First-principles data

rVV10 gives a sheet of PdSeO3 (C2/m) (2 layers) a cleavage energy of 0.51 J/m2.
rVV10 gives a nanosheet of ClRhTe (C2/m) (1-layer slab) a cleavage energy of 0.42 J/m2.